Compound, Symmetry, Functional, Remark, Result
"Ba₂Nb₅O₉(001) [P4/mmm] on top of BeTe(100) [F4̄3m], fit 2", -, r2SCAN+rVV10, -, minimum interfacial distance 1.51 Å; interfacial dipole -1.95 eV
SrS(100) [Fm3̄m]/CuI(100) [F4̄3m] heterojunction, -, r2SCAN+rVV10 with HSE06 band edges, -, barrier height for holes going from SrS to CuI -1.03 eV; barrier height for electrons going from CuI to SrS -0.169 eV
Cu(110) [Fm3̄m]/In₄Sn₃O₁₂(001) [P1̄], -, r2SCAN+rVV10 with HSE06 band edges, this method failed a lab check: a barrier's change between two metals on one substrate, electron barrier height -0.152 eV; hole barrier height 2.93 eV
Y₆CN₂, C2/m, r2SCAN+rVV10, -, crystallographic density D_x 4.89 g cm⁻³; formation energy with respect to competing phases 40 meV/atom; cohesive energy (E_coh) 5.83 eV atom⁻¹; total DOS at the Fermi energy 0.47 per eV per atom
Fd-3m NdMg2(110) on F-43m BAs(110), -, r2SCAN+rVV10 with HSE06 band edges, this method failed a lab check: a barrier's change between two metals on one substrate; 4f levels left out, electron barrier height 1.32 eV; hole barrier height 0.431 eV
Au(111) [Fm3̄m]/TaON(100) [P2₁/c], -, r2SCAN+rVV10 with HSE06 band edges, this method failed a lab check: a barrier's change between two metals on one substrate, electron barrier height 0.504 eV; hole barrier height 2.57 eV
R-3m CaCN2(11-20) on Cc Ga2Se3(010), -, r2SCAN+rVV10, -, W_sep 0.729 J/m²; minimum interfacial distance 1.94 Å; interfacial dipole -1.33 eV
NiGe(001) [Pnma] on top of AlGaN₂(100) [Pmc2₁] [wurtzite (11-20)], -, r2SCAN+rVV10, this method failed a lab check: work of separation, W_sep 2.03 J/m²